Within r2SCAN meta-GGA, orthorhombic Zn₂Ag₂La₃Si₄ (space group Immm) is found to have an Ag-site Vzz of 12.8 ×10²¹ V/m², an asymmetry parameter of the electric field gradient at Ag of 0.17, a Zn-site Vzz of -3.05 ×10²¹ V/m², an asymmetry parameter of the electric field gradient at Zn of 0.19, a magnitude of CQ(Zn) of 9.01 MHz and a highest zero-field quadrupole resonance frequency of the Zn nuclei of 2.68 MHz.